Simulation summary

| formula | space group | case | lab value | method | result |
|---|---|---|---|---|---|
| CGeSi | Imm2, #44 | - | - | DFT (LDA) | density of states within about 0.2 eV of the Fermi energy 0.101 states/eV per atom |
| Si3C | R3m | -3% uniaxial strain along [1-100] | - | Tersoff (force field) | E(ε) − E(0) 6.355 meV per atom; uniaxial tensile stress (negative in compression) -4.698 GPa |
| CuAl3 | Pm-3m | - | - | DFT (LDA) | density of states within about 0.2 eV of the Fermi energy 0.340 states/eV per atom; Fermi velocity averaged over the Fermi surface 12.46 10⁵ m/s; polycrystalline shear modulus in the Voigt-Reuss-Hill approximation 39.31 GPa; modulus of elasticity (Hill average) 105.0 GPa; energy difference ΔE with respect to the C2/m phase 19.42 meV per atom; Poisson's ratio (Voigt–Reuss–Hill average) 0.335 |
| hafnium titanate | I-4m2, #119 | - | HfTiO4 (orthorhombic, Pbcn): optical gap 3.42 eV (nanostructure, nanocrystalline sputtered film, allowed indirect transition, optical transmission) | PBEsol0 | computed electronic band gap 4.50 eV |
| In2Ga3AlN6 | Cm | - | - | DFT-PBE | hole conductivity effective mass (directional harmonic mean) 0.344 mₑ |
| Se6Sn5Zn | R3, #146 | - | - | HSE06@PBE | computed electronic band gap 0.56 eV |
| ScAl5N6 | C2/m | +2% uniaxial strain along [010] | - | DFT-PBEsol | maximum first-shell Sc–neighbour separation r_max 2.162 Å; average strain perpendicular to the loading direction -0.325 % |
| O6Pb2SnZr | Pmm2, #25 | - | - | DFT-PBEsol | ΔEf -2.03 eV/atom |